| formula | space group | system | functional | remark | result |
|---|---|---|---|---|---|
| gaseous Ir(C2H4)2Cp | - | 10 Pa in 100 Pa of N2 | unimolecular rate theory on ωB97M(2)//PBE0-D3(BJ) | the same calculation in ωB97M-V missed its lab check on main-group rates | log k upper limit (base 10, k in s⁻¹) for total one-step unimolecular decomposition at 100 °C -11.7; log k upper limit (base 10, k in s⁻¹) for total one-step unimolecular decomposition at 200 °C -5.3; log k upper limit (base 10, k in s⁻¹) for total one-step unimolecular decomposition at 300 °C -1.2; log k upper limit (base 10, k in s⁻¹) for total one-step unimolecular decomposition at 400 °C 1.8; temperature at which the maximum estimate of the total one-step unimolecular dissociation rate reaches 0.01 s⁻¹ 275 °C |
| Hf0.5Zr0.5O2/SiO2/(001) Si heterostructure | - | Hf atom (bonded to 7 O at 2.03 to 2.39 Å; 5.1 Å into the amorphous Hf0.5Zr0.5O2 from the SiO2/Hf0.5Zr0.5O2 interface nearest the channel's lower face) in a stack | PBEsol ΔSCF on HSE06 geometries | atoms' shifts narrowly missed their lab check; one small model of the interface; a final state kept from drawing electrons into an empty level; the frozen core made Hf's shifts 21% too large in test molecules | ΔEB(Hf 4f) referenced to the average line position inside the a-Hf0.5Zr0.5O2 layer 0.09 eV; initial-state Hf 4f CLS (vs. a-Hf0.5Zr0.5O2 interior average) 0.13 eV; final-state screening component of the Hf 4f XPS shift from the mean line in the bulk-like region of the amorphous Hf0.5Zr0.5O2 -0.04 eV |
| the reaction TiCpCl3* + H* → TiCl3* + CpH* on Al-terminated Al3Ti(110) | - | - | harmonic transition-state theory on RPBE//rev-vdW-DF2 | the path may rise further; only an estimate, as no saddle converged | log10 kb (s⁻¹ per site, unit coverages) at 300 °C 10.5 |
| β-Si3N4 | - | Sb dopant on a Si site (SbSi), net spin 1 μB at charge 0 and 0 μB at charge -1, in a metastable form at charge 0 | DD-r²SCAN | it has rearranged away from the named sites; one charge is never the lowest (negative U); such values missed their lab check | emission linewidth at 0 K for electron capture by the 0 charge state 0.69 eV; 0 K emission peak width (FWHM) for capture of a VBM hole by the -1 charge state 0.66 eV |
| polar Pca2₁ phase of ZrO2 with 12.5 cat.% Gd and compensating vacancies on 3.12% of O sites | - | (001) film at 0% biaxial strain, one quasi-random Zr28Gd4O62 cell, single domain, axis 1 the long one and 3 along the polarization as counted from fluorite | DFT-PBEsol | not checked against measurements; a more distorted form of the stress-free polar phase is lower | piezoelectric coefficient e33 -1.02 C/m2; piezoelectric coefficient e31 -0.14 C/m2; piezoelectric coefficient e32 -1.05 C/m2; piezoelectric coefficient e15 0.03 C/m2; piezoelectric coefficient e24 0.87 C/m2 |
| single Hf atom on suspended 1H-MoS2 monolayer with a 21.8° 5-7 tilt grain boundary having Mo-Mo bonds | - | - | rev-vdW-DF2 on r²SCAN+rVV10 geometries | the same calculation in r2SCAN+rVV10 missed its lab check | maximum binding energy over all sites, relative to the free atom (positive = bound) 6.62 eV; ETS − E_free atom for penetration through the sheet -4.95 eV; ΔE_min (ref. adatom on pristine sheet) -4.00 eV; energy at the through-sheet saddle point with respect to an adatom on the defect-free sheet -2.33 eV |
| LaRh2P2 | P4/nmm, no. 129 | r2SCAN structure | r²SCAN + spin-orbit coupling | - | average carrier speed at the Fermi level 3.93 ×10⁵ m/s |
| Cu | Fm-3m, no. 225 | B bound to a monovacancy, vacancies in equilibrium, under 1 bar each of B2H6 and H2, if no compound forms | PBEsol on rescaled r²SCAN geometries | not checked against measurements | base-10 logarithm of the solid solubility of boron at 100 °C in atoms per matrix atom -14.3; base-10 logarithm of the solid solubility of boron at 400 °C in atoms per matrix atom -4.7 |